Formula; System; Functional; Remark; Result
melt-quenched amorphous InGaZnO4 (quench rate 3 K/ps); O atom (neighbours Ga at 1.83 Å (which has 4 O), Ga at 1.85 Å (4 O), Zn at 1.97 Å (4 O)), quenched sample no. 3, free of defects, convolved with a 1 eV broadening function, energies calibrated on the observed peak of ZnO; r²SCAN with a full core hole; "such values missed their lab check; a learned potential made the glass"; "O K-edge absorption onset at a cross section of 0.25 Mb 532.85 eV; centre of gravity of the oxygen K-edge X-ray absorption spectrum over 528–548 eV 538.75 eV; E_peak (O K-edge XAS, peak 1 of 3) 535.2 eV; position of the 2nd of 3 oxygen K-edge absorption peaks 537.9 eV; energy position of peak 3 of 3 in the O K-edge absorption spectrum 545.0 eV"
amorphous multicomponent oxide with In, Ga and Zn cations in a mole ratio of 5:1:3; "O atom (of a hydroxyl; neighbours Zn at 1.96 Å (which has 4 O), In at 2.20 Å (6 O), In at 2.63 Å (6 O); H at 0.997 Å; 1.0 Å from the defect) at interstitial H (charge +1; as a hydroxyl; nearest metals Zn at 2.4 Å, In at 2.5 Å, In at 2.8 Å, In at 3.0 Å and In at 3.1 Å), 1 eV smearing, energy calibration from the experimental ZnO peak position"; r²SCAN with half a core hole; "such values missed their lab check; a learned potential made the glass"; "O K-edge absorption onset at a cross section of 0.25 Mb 533.15 eV; centre of gravity of the oxygen K-edge X-ray absorption spectrum over 528–548 eV 539.95 eV; E_peak of the O K-edge absorption (single peak) 540.3 eV"